First-principles data

Within r2SCAN, ordered AlAs0.4P0.6 in R3m, No. 160 is found to have a unit cell dimension a of 3.930 Å, a cell length c of 48.13 Å, a D_calc of 2.923 g/cc, an average nearest-neighbor distance of 2.392 Å, a smallest first-neighbour distance of aluminum of 2.373 Å and a longest Al–neighbour distance in the first coordination sphere of 2.454 Å. GaB3As3Sb in P3m1, No. 156 was studied in HSE06, where its calculated Eg equals 0.57 eV. CaPdO3 in P6322 was studied in SG4, where its Hill shear modulus equals 45.78 GPa, its Young's modulus E in the Hill approximation equals 119.8 GPa, its elastic stiffness constant C11 equals 134.2 GPa, its elastic stiffness constant C12 equals 72.41 GPa and its elastic stiffness constant C13 equals 68.01 GPa. Within rev-vdW-DF2, Na2Tl3Br5 in C2/m, No. 12 (remark: doubtful) is found to have a conduction-band effective mass of 0.46 m_e. Within PBEsol, Hf2N in I4_1/amd, No. 141 (in the unit cell of Ti2N) (remark: without LO-TO splitting) is found to have a top zone-centre optical mode of 768 cm^-1. Within PET-MAD-S 1.6 (machine-learned potential), Ba2NH in P-3m1, No. 164 (remark: without LO-TO splitting) is found to have a top zone-centre optical mode of 703 cm^-1. Within PET-MAD-S 1.6 (machine-learned potential), MgY2 in P4/mmm, No. 123 is found to have an E_form of -0.06 eV atom⁻¹. Within r2SCAN, MgZr2Al in I4/mmm, No. 139 is found to have a basal-plane resistivity scaling figure of merit (ρ0λ) of 9.035 10⁻¹⁶ Ω m² and a c-axis resistivity scaling figure of merit (ρ0λ) of 24.30 10⁻¹⁶ Ω m².